Calculated properties

Calculations on an isolated slab with 2 metal-atom layers built from bulk P42/nmc Hf<sub>0.5</sub>Zr<sub>0.5</sub>O<sub>2</sub> in the (110) orientation (indexed on a 3.6 × 3.6 × 5.2 Å cell, Hf and Zr in alternate planes, in-plane lattice relaxed, with areas as cut, bare) with LDA on r2SCAN+rVV10 geometries (remark: not checked against measurements) yield an energy of the parent bulk crystal relative to the bulk monoclinic (P21/c) phase of 84.7 meV per cation.